Formula  Space group  System  Method  Result
Y6Al4Zr6N9  P-3m1  -  DFT (r2SCAN)  G 115 GPa; E 280 GPa
Hg5Cd5Te2Se2S6  I-4  -  r2SCAN+rVV10  theoretical density 6.55 g cm⁻³; energy relative to the most stable decomposition products 39 meV/atom; crystal binding energy relative to isolated atoms 2.42 eV/atom
hexagonal Al3TaN4  P63/mmc, hexagonal  (10-10) slab  DFT (r2SCAN)  surface energy per unit area 2.20 J m-2
tetragonal CeCmO4  P4/mmm, tetragonal  -  DFT (r2SCAN)  G 68 GPa; E 181 GPa
orthorhombic K7BiTe2  Immm, orthorhombic  -  hybrid DFT (HSE06)  calculated band gap Eg 0.79 eV
tetragonal NaCa5Cr4Si5O20(AsO4)  I-4c2, tetragonal  -  r2SCAN+U  G 90 GPa; E 225 GPa
cubic NaSrTaSiO6  F-43m, cubic  -  DD-r2SCANH with spin-orbit coupling  calculated band gap Eg 5.84 eV
MgCu2-type lanthanum dialuminide  -  (211) slab  DFT (r2SCAN)  surface energy per unit area 1.17 J m-2